Na2BeGeSb2 (space group P3m1, #156)
functional: PET-OMAD-S (machine-learned potential)
shear modulus (Hill average): 17.54 GPa
Young's modulus (Hill average): 44.44 GPa
elastic constant C11: 85.85 GPa
elastic constant C12: 20.64 GPa
elastic constant C13: 14.06 GPa
elastic constant C33: 38.90 GPa

MoCoNiSi6 (space group Imm2)
functional: MACE-MPA-0 (machine-learned potential)
shear modulus (Hill average): 70.37 GPa
Young's modulus (Hill average): 184.9 GPa
Poisson's ratio (Hill average): 0.314
longitudinal speed of sound in a polycrystal: 7.098 km/s
transverse speed of sound in a polycrystal: 3.699 km/s
elastic Debye temperature: 514.9 K

Na2NbVS4 (space group P-6m2, #187)
functional: r²SCAN
shear modulus (Hill average): 55.21 GPa
Young's modulus (Hill average): 135.3 GPa
elastic constant C11: 170.9 GPa
elastic constant C12: 51.49 GPa
elastic constant C13: 35.68 GPa

V4Re3 (space group I4/mmm)
functional: PET-OMAD-S (machine-learned potential)
shear modulus (Hill average): 103.3 GPa
Young's modulus (Hill average): 273.2 GPa
elastic constant C11: 414.7 GPa
elastic constant C12: 170.5 GPa
elastic constant C13: 183.2 GPa
elastic constant C33: 404.2 GPa

Ru2RhAl (space group P4/mmm)
functional: PET-OMat-S (machine-learned potential)
shear modulus (Hill average): 76.13 GPa
Young's modulus (Hill average): 205.6 GPa
elastic constant C11: 391.0 GPa
elastic constant C12: 73.56 GPa
elastic constant C13: 210.7 GPa
elastic constant C33: 303.9 GPa

LiTi2C (space group R-3m, #166)
functional: PET-OMat-S (machine-learned potential)
shear modulus (Hill average): 34.19 GPa
Young's modulus (Hill average): 86.52 GPa
elastic constant C11: 207.7 GPa
elastic constant C12: 42.06 GPa
elastic constant C13: 14.79 GPa
elastic constant C33: 72.68 GPa

YIrIn (space group C2/m, #12), on the lattice of YCoIn
functional: PET-OMat-S (machine-learned potential)
shear modulus (Hill average): 43.96 GPa
Young's modulus (Hill average): 118.2 GPa
Poisson's ratio (Hill average): 0.345
longitudinal speed of sound in a polycrystal: 4.216 km/s
transverse speed of sound in a polycrystal: 2.051 km/s
elastic Debye temperature: 248.8 K

K2SnAs2 (space group Ibam)
functional: r²SCAN
shear modulus (Hill average): 8.19 GPa
Young's modulus (Hill average): 21.74 GPa
Poisson's ratio (Hill average): 0.328
longitudinal speed of sound in a polycrystal: 3.071 km/s
transverse speed of sound in a polycrystal: 1.554 km/s

CdHg4Se2Te3 (space group I-4m2, #119)
functional: Stillinger-Weber (force field)
shear modulus (Hill average): 16.90 GPa
Young's modulus (Hill average): 45.15 GPa
elastic constant C11: 70.40 GPa
elastic constant C12: 29.67 GPa
elastic constant C13: 37.26 GPa
elastic constant C33: 62.27 GPa

SnHgZn2Te2Se2 (space group P1, #1)
functional: MACE-MPA-0 (machine-learned potential)
shear modulus (Hill average): 7.63 GPa
Young's modulus (Hill average): 20.64 GPa
Poisson's ratio (Hill average): 0.353
longitudinal speed of sound in a polycrystal: 2.402 km/s
transverse speed of sound in a polycrystal: 1.145 km/s
elastic Debye temperature: 122.3 K

Al5P2AsSb2 (space group I-4m2, #119)
functional: GGA-PBEsol
shear modulus (Hill average): 35.74 GPa
Young's modulus (Hill average): 91.34 GPa
elastic constant C11: 125.0 GPa
elastic constant C12: 30.24 GPa
elastic constant C13: 52.12 GPa

H4Pb2CuO4Br2 (space group P4mm)
functional: SevenNet-l3i5 (machine-learned potential)
shear modulus (Hill average): 10.95 GPa
Young's modulus (Hill average): 28.98 GPa
elastic constant C11: 59.06 GPa
elastic constant C12: 21.12 GPa
elastic constant C13: 14.42 GPa
elastic constant C33: 36.51 GPa

La4BiTe3 (space group Cmmm)
functional: PET-MAD-S 1.6 (machine-learned potential)
shear modulus (Hill average): 17.10 GPa
Young's modulus (Hill average): 46.33 GPa
Poisson's ratio (Hill average): 0.355
longitudinal speed of sound in a polycrystal: 3.315 km/s
transverse speed of sound in a polycrystal: 1.573 km/s
elastic Debye temperature: 161.9 K

Ta2VRu3 (space group P63/mmc, #194)
functional: MACE-MPA-0 (machine-learned potential)
shear modulus (Hill average): 68.55 GPa
Young's modulus (Hill average): 189.7 GPa
elastic constant C11: 392.4 GPa
elastic constant C12: 219.6 GPa
elastic constant C13: 206.3 GPa
elastic constant C33: 397.7 GPa

Cs2ThI6 (space group Fm-3m, #225)
functional: GGA-PBEsol
shear modulus (Hill average): 5.04 GPa
Young's modulus (Hill average): 12.99 GPa
elastic constant C11: 15.15 GPa
elastic constant C12: 7.68 GPa
elastic constant C44: 6.17 GPa

LiSc2Ni (space group P4/mmm)
functional: MACE-MPA-0 (machine-learned potential)
shear modulus (Hill average): 16.01 GPa
Young's modulus (Hill average): 41.28 GPa
elastic constant C11: 103.1 GPa
elastic constant C12: 36.00 GPa
elastic constant C13: 35.46 GPa
elastic constant C33: 23.04 GPa

Cs2KSnOF5 (space group I4mm, #107)
functional: SevenNet-l3i5+D3(BJ) (machine-learned potential)
shear modulus (Hill average): 15.56 GPa
Young's modulus (Hill average): 39.74 GPa
elastic constant C11: 50.09 GPa
elastic constant C12: 27.95 GPa
elastic constant C13: 14.99 GPa
elastic constant C33: 52.25 GPa

MnCo6 (space group C2/m)
functional: SevenNet-l3i5 (machine-learned potential)
shear modulus (Hill average): 80.17 GPa
Young's modulus (Hill average): 178.2 GPa
Poisson's ratio (Hill average): 0.111
longitudinal speed of sound in a polycrystal: 4.513 km/s
transverse speed of sound in a polycrystal: 2.985 km/s
elastic Debye temperature: 440.3 K

Fe5Mn3 (space group I4/mmm, #139)
functional: MEAM (force field)
shear modulus (Hill average): 76.63 GPa
Young's modulus (Hill average): 197.2 GPa
elastic constant C11: 273.1 GPa
elastic constant C12: 61.73 GPa
elastic constant C13: 125.0 GPa
elastic constant C33: 217.9 GPa

CaFeSb2O6 (space group R3, #146)
functional: PET-OMat-S (machine-learned potential)
shear modulus (Hill average): 35.37 GPa
Young's modulus (Hill average): 90.85 GPa
elastic constant C11: 167.8 GPa
elastic constant C12: 84.87 GPa
elastic constant C13: 45.80 GPa
elastic constant C33: 59.06 GPa

CoNiAgCu (space group Pmm2)
functional: EAM (force field)
shear modulus (Hill average): 33.80 GPa
Young's modulus (Hill average): 93.17 GPa
Poisson's ratio (Hill average): 0.378
longitudinal speed of sound in a polycrystal: 4.336 km/s
transverse speed of sound in a polycrystal: 1.919 km/s
elastic Debye temperature: 273.7 K

WOF4 (space group C2/c, #15)
functional: r2SCAN+rVV10
shear modulus (Hill average): 7.93 GPa
Young's modulus (Hill average): 20.45 GPa
Poisson's ratio (Hill average): 0.289

SrLaLiSTe2 (space group Cmcm)
functional: PET-OMAD-S (machine-learned potential)
shear modulus (Hill average): 23.05 GPa
Young's modulus (Hill average): 58.01 GPa
Poisson's ratio (Hill average): 0.259
longitudinal speed of sound in a polycrystal: 3.721 km/s
transverse speed of sound in a polycrystal: 2.123 km/s
elastic Debye temperature: 230.8 K

Co2NiAg3 (space group P3m1)
functional: EAM (force field)
shear modulus (Hill average): 43.31 GPa
Young's modulus (Hill average): 117.3 GPa
elastic constant C11: 200.5 GPa
elastic constant C12: 116.4 GPa
elastic constant C13: 89.93 GPa
elastic constant C33: 208.8 GPa

Mg4SSe2Te (space group I-42m, #121)
functional: PET-MAD-S 1.6 (machine-learned potential)
shear modulus (Hill average): 17.55 GPa
Young's modulus (Hill average): 46.79 GPa
elastic constant C11: 60.41 GPa
elastic constant C12: 39.66 GPa
elastic constant C13: 40.07 GPa
elastic constant C33: 59.52 GPa

NaLaCu2I6 (space group R-3, #148)
functional: GGA-PBEsol
shear modulus (Hill average): 4.88 GPa
Young's modulus (Hill average): 13.29 GPa
Poisson's ratio (Hill average): 0.362
longitudinal speed of sound in a polycrystal: 2.195 km/s
transverse speed of sound in a polycrystal: 1.022 km/s

XeN2O4F2 (space group P-1, #2)
functional: r2SCAN+D3(BJ)
shear modulus (Hill average): 7.02 GPa
Young's modulus (Hill average): 17.41 GPa
Poisson's ratio (Hill average): 0.240

Mg3Hg4Se7 (space group R3m)
functional: GGA-PBEsol
shear modulus (Hill average): 14.31 GPa
Young's modulus (Hill average): 39.16 GPa
elastic constant C11: 73.95 GPa
elastic constant C12: 40.44 GPa
elastic constant C13: 34.98 GPa
elastic constant C33: 76.34 GPa

Mn5In2Al (space group I4/mmm, #139)
functional: GGA-PBEsol
shear modulus (Hill average): 68.60 GPa
Young's modulus (Hill average): 177.2 GPa
elastic constant C11: 219.6 GPa
elastic constant C12: 113.0 GPa
elastic constant C13: 108.9 GPa
elastic constant C33: 183.3 GPa

Mo2CAs (space group Pmm2, #25)
functional: MACE-MPA-0 (machine-learned potential)
remark: doubtful: it relaxed to a cell whose proportions differ from the given one's by over 8%
shear modulus (Hill average): 53.57 GPa
Young's modulus (Hill average): 148.6 GPa
Poisson's ratio (Hill average): 0.387
longitudinal speed of sound in a polycrystal: 5.761 km/s
transverse speed of sound in a polycrystal: 2.477 km/s
elastic Debye temperature: 352.1 K

Al5S6 (space group C2/m)
functional: PET-OMat-S (machine-learned potential)
shear modulus (Hill average): 39.33 GPa
Young's modulus (Hill average): 98.28 GPa
Poisson's ratio (Hill average): 0.250
longitudinal speed of sound in a polycrystal: 6.515 km/s
transverse speed of sound in a polycrystal: 3.764 km/s
elastic Debye temperature: 476.5 K

Y2Pt2Ga3 (space group C2/m)
functional: SevenNet-l3i5 (machine-learned potential)
shear modulus (Hill average): 24.40 GPa
Young's modulus (Hill average): 67.89 GPa
Poisson's ratio (Hill average): 0.391
longitudinal speed of sound in a polycrystal: 3.793 km/s
transverse speed of sound in a polycrystal: 1.604 km/s
elastic Debye temperature: 200.8 K